DFT results

RPBE ΔSCF on r2SCAN+rVV10 geometries predicts that a Zn atom (in C2H5Zn; bonded to C, and to 3 O of the surface) of the adsorbed product of the step O-H* + ZnEt2 → O-ZnEt* + C2H6 on TiN(111) with a complete O monolayer at the would-be N positions and 1/3 ML of H bound to O (adsorbed at a surface density of 1.08 × 10¹⁴ per cm²) (remark: not checked against measurements; an idealized termination; the product may have lower forms) has a core-level Zn 2p3/2 binding-energy shift (relative to Zn bonded to 2 C in gaseous ZnEt2, after adding the adsorbate-free surface's work function) of -2.67 eV.

PBEsol ΔSCF on r2SCAN+rVV10 geometries gives a surface Zn atom (bonded to 4 O; 1.3 Å below the adsorbate-free surface's top heavy atom; one of 3 alike) beside reacted HCOOH (split into OH (on Zn) and CHO (on O and Zn)) on ZnO(0001) (wurtzite, hydroxylated, 5.6 bridging OH/nm²) (adsorbed at a surface density of 0.92 × 10¹⁴ per cm²) (remark: the slab has an unscreened polarization field; the slab's own field lowers the top's lines by roughly 0.2 eV against the substrate's; other products may be lower) a core-level Zn 2p3/2 binding-energy shift (relative to the substrate's own line) of 0.39 eV.

PBEsol ΔSCF on r2SCAN+rVV10 geometries predicts that a Zn atom (bonded to 3 O of the surface) of the adsorbed product of the step O-H* + O-ZnEt* → (O)2Zn* + C2H6 (earlier: ZnEt2 binds at O-H and loses Et as C2H6) on amorphous InGaZnO4 with 6.9 OH per nm² (coverage 0.86 per nm²) (remark: not checked against measurements; one small patch, and a learned potential made the glass; the surface is metastable, as it has a lower form; the product may have lower forms) has a core-level Zn 2p3/2 binding-energy shift (relative to Zn bonded to 2 C in gaseous ZnEt2) of -1.27 eV.